DFT (PBEsol) predicts that MnTe (Cmc21) (+0.75% uniaxial strain along [010]) (remark: doubtful) has a hole effective mass (harmonic mean over directions) of 1.415 m_e. Measurements on MnTe (hexagonal, P63/mmc) find a hole mass of 0.3 m_e (single crystal, 6e+18 carriers per cm³, 100 K, p-type, from thermopower and resistivity).
revPBE predicts that Sc3InN4 (Cmmm) (+2% uniaxial strain along [001]) has a hole effective mass (harmonic mean over directions) of 0.420 m_e.